At the TASK level, V_O + NH near the interface of a-SiO<sub>2</sub> on a-InGaZnO<sub>4</sub> (model no. 2) (distance from interface 1 into the amorphous SiO<sub>2</sub>: 1.7 Å) (remark: one site in one model; one charge is only metastable; the same calculation in HSE06 missed its lab check) shows a transition level above valence band of amorphous InGaZnO4 (+2/+1) of -0.16 eV, a transition level above valence band of amorphous InGaZnO4 (+2/0) of -0.33 eV and a transition level above valence band of amorphous InGaZnO4 (+1/0) of -0.49 eV.

According to TASK, V_O defect in the interface region of a-Al<sub>2</sub>O<sub>3</sub> on a-InGaZnO<sub>4</sub> (distance from interface 2 into the amorphous InGaZnO<sub>4</sub>: 1.6 Å) (remark: one site in one model; one charge is only metastable; the glass itself may hold the carrier; includes a wider rearrangement of the stack; a lower structure may be missing; the same calculation in HSE06 missed its lab check) has a transition level above valence band of amorphous InGaZnO4 (+2/+1) of 2.50 eV.